DFT results

- freestanding (001)-oriented monoclinic ZrO2 (P21/c) thin film with a thickness of 6 cation layers, dopants in the second cation layer: 2 Lu for Zr and 1 O vacancy in a bare 2×1 cell of 54 Å²: r2SCAN+rVV10 (remark: not checked against measurements; includes a move of the O vacancy to the surface) energy of solution of Lu from cubic bixbyite Lu2O3, releasing monoclinic ZrO2 0.108 eV per Lu, ΔE_vac(doped) − ΔE_vac(undoped) with ΔE_vac taken as dopant-side face minus far face -1.42 eV
- initially bare Nb(110), after adsorbing 26.1 F per nm², 0.92 nm² cell: r2SCAN+rVV10 (remark: a rebuilt layer, which a real surface needn't reach; this method missed its lab check on level shifts) φ 5.46 eV, change in work function from the unmodified surface 0.77 eV
- the gas-phase ligand exchange ZrCl4 + GeH4 → ZrHCl3 + GeH3Cl: ωB97X-D3(BJ) entropy of reaction at 298 K and 1 bar 28.4 J/(mol K), reaction zero-point energy change ΔE_ZPE -0.8 kJ/mol
- aqueous-phase scission of the silicon–oxygen bond in SiF3-OSi(OH)3 (a molecular model for SiO2) by the F⁻ ion, no further explicit waters, etchant at 1 mol/L, associative path: r2SCAN-D4/SMD//B3LYP-D4 (remark: this method missed its lab check; rough, as its top isn't a saddle; with so few waters the barrier may be far off) largest free energy barrier at 25 °C measured from the reactants or any preceding minimum 141.1 kJ/mol, per-bond log10 TST rate (rate in s⁻¹) for 1 M etchant at T = 25 °C -11.9
- the reaction CH3CC* → CH2CC* + H* on Co/Si-terminated CoSi2(110): rev-vdW-DF2 C-H bond length in the transition state (breaking bond) 1.70 Å, TS imaginary mode frequency with a frozen slab (absolute value) 813 cm^-1, net Bader charge of the adsorbate at the transition state -1.61 e, ZPVE correction to the forward barrier height -0.16 eV
- hydrogen-terminated Ge(001)-2×1 surface, reaction H* + H* → H2(g) (recombinative desorption) at facing atoms of two dimer rows (Ge-H and Sn-H), periodic surface cell, 2.56 nm²: r2SCAN+rVV10 (remark: not checked against measurements) overall reaction energy, products separated 1.34 eV, reaction energy with products still adsorbed 1.31 eV, energy needed to release the adsorbed product into the gas phase 0.03 eV
- conversion of adsorbed RhCl(PF3)2 and adsorbed boron into adsorbed Rh(PF3)2 and adsorbed BCl on Rh(100): r2SCAN+rVV10//rev-vdW-DF2 (remark: this method puts whole depositions too far uphill; a bond is so stretched that an adsorbate may be little more than its pieces; a ligand is bound by another atom than usual) reaction energy at infinite separation of the adsorbed species 0.41 eV
- the reaction CH3NCH* → CH3N* + CH* on Al/Cu-terminated θ-CuAl2(101): RPBE//rev-vdW-DF2 (remark: not checked against measurements) reaction energy at infinite separation of the adsorbed species -0.09 eV